{"formula": "triclinic C17H22B10", "sg": "#2", "case": "at 6 GPa", "xc": "r2SCAN+D3(BJ)", "longest distance from H to its first shell of neighbours [Å]": 1.180, "change in volume [%]": -19.70}
{"formula": "monoclinic C3H9ClSi", "sg": "#11", "case": "at 2 GPa", "xc": "HSE06+D3", "longest distance from H to its first shell of neighbours [Å]": 1.090, "change in volume [%]": -14.95}
{"formula": "monoclinic C16H10ZnN4S4", "sg": "#5", "case": "-1% biaxial strain in the (010) plane", "xc": "r2SCAN+D3(BJ)", "longest distance from H to its first shell of neighbours [Å]": 1.083, "strain normal to the (010) plane [%]": 1.805}
{"formula": "triclinic C6H6Cl6FeO9Ru2", "sg": "#2", "case": "at 1.5 GPa", "xc": "r2SCAN+rVV10", "longest distance from H to its first shell of neighbours [Å]": 0.996, "change in volume [%]": -7.477}
{"formula": "triclinic C14H14N4O6", "sg": "#2", "xc": "r2SCAN+D3(BJ)", "longest distance from H to its first shell of neighbours [Å]": 1.117}
{"formula": "monoclinic C4H10N2S4", "sg": "#14", "case": "at 2 GPa", "xc": "r2SCAN+D3(BJ)", "longest distance from H to its first shell of neighbours [Å]": 1.086, "change in volume [%]": -10.27}
{"formula": "triclinic C30H12O4", "sg": "#2", "xc": "HSE06+D3", "longest distance from H to its first shell of neighbours [Å]": 1.083}
{"formula": "orthorhombic C4H10N2O4", "sg": "#19", "xc": "HSE06+D3", "longest distance from H to its first shell of neighbours [Å]": 1.093}
{"formula": "monoclinic C14H24Ge2", "sg": "#12", "case": "at 4 GPa", "xc": "HSE06+D3", "longest distance from H to its first shell of neighbours [Å]": 1.088, "change in volume [%]": -18.53}
{"formula": "triclinic C6H16O14", "sg": "#2", "xc": "rVV10", "longest distance from H to its first shell of neighbours [Å]": 1.016}
{"formula": "monoclinic C12H9NOS2", "sg": "#14", "case": "at 1 GPa", "xc": "r2SCAN+D3(BJ)", "longest distance from H to its first shell of neighbours [Å]": 1.090, "change in volume [%]": -6.649}
{"formula": "triclinic C8H10N14O4", "sg": "#2", "case": "-1% biaxial strain in the (001) plane", "xc": "HSE06+D3", "longest distance from H to its first shell of neighbours [Å]": 1.085}
{"formula": "orthorhombic C4H6O2", "sg": "#43", "case": "at 2 GPa", "xc": "HSE06+D3", "longest distance from H to its first shell of neighbours [Å]": 1.092, "change in volume [%]": -9.542}
{"formula": "triclinic C6H9N5Pd", "sg": "#2", "case": "at 2 GPa", "xc": "r2SCAN+D3(BJ)", "longest distance from H to its first shell of neighbours [Å]": 1.091, "change in volume [%]": -8.622}
{"formula": "gamma-magnesium hydride", "case": "-0.8% uniaxial strain along [010]", "xc": "HSE06", "longest distance from H to its first shell of neighbours [Å]": 1.985, "mean transverse strain [%]": 0.170}
{"formula": "monoclinic C2H6N4Se2", "sg": "#14", "case": "at 4.5 GPa", "xc": "HSE06+D3", "longest distance from H to its first shell of neighbours [Å]": 1.034, "change in volume [%]": -16.24}
{"formula": "C11H17NO3", "sg": "P1", "case": "-0.75% uniaxial strain along [001]", "xc": "rVV10", "longest distance from H to its first shell of neighbours [Å]": 1.105, "mean transverse strain [%]": 0.172}
{"formula": "C5H4N2Se2", "sg": "P21/m", "case": "+1% biaxial strain in the (010) plane", "xc": "r2SCAN+D3(BJ)", "longest distance from H to its first shell of neighbours [Å]": 1.085, "strain normal to the (010) plane [%]": -0.368}
{"formula": "triclinic C3H3N3S3", "sg": "#2", "xc": "r2SCAN+D3(BJ)", "longest distance from H to its first shell of neighbours [Å]": 1.029}
{"formula": "triclinic C8H16N2O8S2", "sg": "#2", "xc": "HSE06+D3", "longest distance from H to its first shell of neighbours [Å]": 1.339}
{"formula": "monoclinic C6H8As2", "sg": "#14", "case": "at 2 GPa", "xc": "r2SCAN+D3(BJ)", "longest distance from H to its first shell of neighbours [Å]": 1.092, "change in volume [%]": -11.36}
{"formula": "triclinic C7H3ClN2O2", "sg": "#2", "case": "at 1.5 GPa", "xc": "r2SCAN+D3(BJ)", "longest distance from H to its first shell of neighbours [Å]": 1.082, "change in volume [%]": -8.994}
{"formula": "C12H4I4O2S4", "sg": "P-1", "case": "at 2 GPa", "xc": "r2SCAN+rVV10", "longest distance from H to its first shell of neighbours [Å]": 1.080, "change in volume [%]": -9.261}
{"formula": "monoclinic C4H9N5", "sg": "#15", "case": "-1.5% biaxial strain in the (001) plane", "xc": "HSE06+D3", "longest distance from H to its first shell of neighbours [Å]": 1.092, "strain normal to the (001) plane [%]": 1.614}